Calculated properties

the reaction Ti(CH3NCH2)(N(CH3)2)* → Ti(N(CH3)2)* + CH3NCH2* on Al-terminated Al3Ti(110) precovered with 8.6 C per nm² (1.4 nm² cell) was studied in optB88-vdW//rev-vdW-DF2 (remark: the same calculation in rev-vdW-DF2 missed its lab check on clean surfaces' barriers; the layer has a lower arrangement that the search missed; the barrier may be too high, as the path starts above the reactants' lowest state; the surface itself rearranges; may include a further rebuilding of the surface), where its energy of the transition state less that on the clean surface, both relative to the gas equals -1.18 eV. Ni(iPr-amd)2* → Ni(CH3CH(CH2)NC(CH3)NCH(CH3)CH3)(iPr-amd)* + H* on the mixed Al/Ni-terminated NiAl(110) surface bearing 3.0 C2H5 per nm² (1.64 nm² cell, iPr-amd: N,N'-diisopropylacetamidinate) was studied in rev-vdW-DF2 (remark: this method missed its lab check on clean surfaces' barriers; the surface itself rearranges; the clean surface was searched harder than the layer; it binds differently on the clean surface), where its energy of the transition state less that on the clean surface, both relative to the gas equals 1.25 eV. Within r²SCAN+rVV10//rev-vdW-DF2, CH3CH2OH(ad) → CH3CH2O(ad) + H(ad) on EtCp/Mo(110) (EtCp precoverage 2.3 × 10¹⁴ cm⁻²) (1.75 nm² surface supercell) (remark: the same calculation in rev-vdW-DF2 missed its lab check on clean surfaces' barriers; it binds differently on the clean surface; the clean surface's cell may differ in width) is found to have an energy of the transition state less that on the clean surface, both relative to the gas of 0.44 eV. decomposition of Si3H8* to SiH3SiH2SiH2* + H* on Ru/Si-terminated RuSi(110) in the CsCl structure type, preloaded with 7.2 Cl/nm² (0.97 nm² surface supercell) was studied in optB88-vdW//rev-vdW-DF2 (remark: the same calculation in rev-vdW-DF2 missed its lab check on clean surfaces' barriers; the barrier may be too high, as the path starts above the reactants' lowest state; the saddle has no imaginary mode on a rigid slab; the surface itself rearranges; the layer rearranges into a higher form than its reference, and a lower one may exist; the clean surface was searched harder than the layer; the saddle is mainly another motion than the bond's breaking), where its energy of the transition state less that on the clean surface, both relative to the gas equals 1.81 eV. Within rev-vdW-DF2, the reaction Ru(chd)(CO)3* → Ru(cyclo[CH2CHCHCHCHCH])(CO)3* + H* on Al-terminated RuAl(100) precovered with 1.2 chd per nm² (1.61 nm² cell, chd: 1,3-cyclohexadiene) (remark: this method missed its lab check on clean surfaces' barriers; it binds differently on the clean surface) is found to have an energy of the transition state less that on the clean surface, both relative to the gas of 0.39 eV. Ir(CH2CHCH2)(CO)3* → Ir(CH2CHCH2)(CO)2* + CO* on Ir(111) precovered with 7.4 O atoms/nm² (1.61 nm² surface supercell) was studied in rev-vdW-DF2 (remark: this method missed its lab check on clean surfaces' barriers; the clean surface's value is doubtful), where its energy of the transition state less that on the clean surface, both relative to the gas equals 1.33 eV. the reaction Rh(acac)(cod)* + H* → Rh(cod)* + Hacac* on Rh(111) precovered with 5.1 H per nm² (1.57 nm² cell, Hacac: acetylacetone (enol), acac: acetylacetonate, cod: 1,5-cyclooctadiene) was studied in rev-vdW-DF2 (remark: this method missed its lab check on clean surfaces' barriers; a lower path, on which other bonds change too, may exist; the clean surface's value is doubtful; the clean surface's cell may differ in width), where its energy of the transition state less that on the clean surface, both relative to the gas equals -0.18 eV. the reaction HCHO* → CH2* + O* on Ru(0001) precovered with 2.5 acac per nm² (1.59 nm² cell, acac: acetylacetonate) was studied in rev-vdW-DF2 (remark: this method missed its lab check on clean surfaces' barriers; the barrier may be too high, as the path starts above the reactants' lowest state; the clean surface's cell may differ in width), where its energy of the transition state less that on the clean surface, both relative to the gas equals 0.16 eV. the surface reaction AlI3* → AlI2* + I* over Al3Sc(111) (Al/Sc termination) at a Me-amd coverage of 2.5 per nm² (2.03 nm² cell, Me-amd: N,N'-dimethylacetamidinate) was studied in r²SCAN+rVV10//rev-vdW-DF2 (remark: the same calculation in rev-vdW-DF2 missed its lab check on clean surfaces' barriers; the clean surface's cell may differ in width), where its energy of the transition state less that on the clean surface, both relative to the gas equals 0.35 eV. Within rev-vdW-DF2, the reaction Al(C2H5)3* → Al(C2H5)2* + C2H5* on Al-terminated γ-TiAl(110) precovered with 17.5 F per nm² (1.37 nm² surface supercell) (remark: this method missed its lab check on clean surfaces' barriers; the layer has a lower arrangement that the search missed; the barrier may be too high, as the path starts above the reactants' lowest state; the surface itself rearranges; the search may have missed a lower arrangement of the layer; may include a further rebuilding of the surface; it binds differently on the clean surface) is found to have an energy of the transition state less that on the clean surface, both relative to the gas of 0.81 eV. the reaction Cu(hfac)(vtms)* + H* → Cu(vtms)* + Hhfac* on Al-terminated θ-CuAl2(001) precovered with 13.7 H per nm² (1.83 nm² cell, Hhfac: hexafluoroacetylacetone (enol), hfac: hexafluoroacetylacetonate, vtms: vinyltrimethylsilane, SiC5H12) was studied in r²SCAN+rVV10//rev-vdW-DF2 (remark: the same calculation in rev-vdW-DF2 missed its lab check on clean surfaces' barriers; the surface itself rearranges; the layer rearranges into a higher form than its reference, and a lower one may exist; may include a further rebuilding of the surface; it binds differently on the clean surface; the clean surface's cell may differ in width; the clean surface's value is doubtful), where its energy of the transition state less that on the clean surface, both relative to the gas equals 2.06 eV. the reaction Si3H8* → SiH3SiH2SiH2* + H* on Si-terminated tetragonal MoSi2(112) precovered with 2.4 (CH3)3CN per nm² (1.65 nm² cell) was studied in optB88-vdW//rev-vdW-DF2 (remark: the same calculation in rev-vdW-DF2 missed its lab check on clean surfaces' barriers; the clean surface's cell may differ in width), where its energy of the transition state less that on the clean surface, both relative to the gas equals 0.66 eV. Within optB88-vdW//rev-vdW-DF2, SiH3Cl* dissociation to SiH3* and Cl* on the Co/Si-terminated CoSi(100) surface with 13.7 preadsorbed Si atoms per nm² (1.17 nm² surface supercell) (remark: the same calculation in rev-vdW-DF2 missed its lab check on clean surfaces' barriers; it binds differently on the clean surface) is found to have an energy of the transition state less that on the clean surface, both relative to the gas of 1.34 eV. Within RPBE//rev-vdW-DF2, Si3H8* → SiH3SiH2SiH2* + H* over Si-terminated CoSi2(111) in the presence of 1.3 iPr-amd per nm² (1.49 nm² cell, iPr-amd: N,N'-diisopropylacetamidinate) (remark: the clean surface's cell may differ in width; the clean surface's value is doubtful) is found to have an energy of the transition state less that on the clean surface, both relative to the gas of 1.19 eV. Within optB88-vdW//rev-vdW-DF2, the reaction Rh(CH2CHCH2)(CO)2* → Rh(CH2CHCH)(CO)2* + H* on Si-terminated MnP-type RhSi(011) (axes b < a < c) precovered with 20.2 Rh per nm² (1.58 nm² cell) (remark: the same calculation in rev-vdW-DF2 missed its lab check on clean surfaces' barriers; the barrier may be too high, as the path starts above the reactants' lowest state; it binds differently on the clean surface) is found to have an energy of the transition state less that on the clean surface, both relative to the gas of -2.15 eV. Within RPBE//rev-vdW-DF2, the dissociation of adsorbed Si2H6 into adsorbed SiH3SiH2 and H on PF3-precovered Ni/Si-terminated NiSi(111) (2.6 PF3/nm²) (1.16 nm² surface supercell) (remark: the layer rearranges into a higher form than its reference, and a lower one may exist; it binds differently on the clean surface; the clean surface's value is doubtful) is found to have an energy of the transition state less that on the clean surface, both relative to the gas of 0.91 eV.